According to r2SCAN, the H_{i}-V_{C} complex in 3C-silicon carbide (3C polytype, charge 0, C2v symmetry, local vibrational mode: the highest of 2, an asymmetric Si-H-Si stretch) has a fraction of the mode's kinetic energy localized on the defect's H atom of 0.94 and an angle between ⟨110⟩ and the displacement of the defect H atom of 4 °.
According to r2SCAN, As on Ga's site next to B on Ga's site in zinc-blende GaAs [F-43m] (charge 0, Cs symmetry, local vibrational mode: the 3rd highest of 3) has a fraction of the mode's kinetic energy localized on the defect's B atom of 0.93, a fraction of the mode's kinetic energy on an As atom 2.18 Å from the defect's B (larger fraction of 2 such atoms) of 0.02, a KE(As)/KE(mode) for As at 2.18 Å from defect B (lower ratio of 2 such atoms) of 0.02 and an angle between ⟨110⟩ and the displacement of the defect B atom of 0 °.
According to r2SCAN, the F_{i}-Cd_{Ga} complex in gallium nitride (charge -1, C1 but nearly Cs symmetry, local vibrational mode: the highest of 8, mostly of atoms other than the defect's F) has a fraction of the mode's kinetic energy on one N atom 2.34 Å from the defect F atom of 0.83 and a fraction of the mode's kinetic energy localized on the defect's F atom of 0.05.